Calculated properties

formula  space group  functional  result
orthorhombic Bi3In  C222, No. 21  r2SCAN+rVV10  interband imaginary permittivity ε″ at 0.5 eV 159; interband imaginary permittivity ε″ at 0.75 eV 102; interband imaginary permittivity ε″ at 1 eV 58; interband imaginary permittivity ε″ at 1.25 eV 35; interband imaginary permittivity ε″ at 1.5 eV 30; interband imaginary permittivity ε″ at 2 eV 15
tetragonal AuAg3La  I4mm, No. 107  r2SCAN meta-GGA  interband imaginary permittivity ε″ at 0.5 eV 96; interband imaginary permittivity ε″ at 0.75 eV 67; interband imaginary permittivity ε″ at 1 eV 38; interband imaginary permittivity ε″ at 1.25 eV 20; interband imaginary permittivity ε″ at 1.5 eV 12; interband imaginary permittivity ε″ at 2 eV 11
LaMg5Ag4  P4/mmm  r2SCAN meta-GGA  interband imaginary permittivity ε″ at 3 eV 4.6; interband imaginary permittivity ε″ at 5 eV 2.9
Ca2Ni3Cu4  Fmmm  r2SCAN meta-GGA  interband imaginary permittivity ε″ at 3 eV 8.3; interband imaginary permittivity ε″ at 5 eV 6.9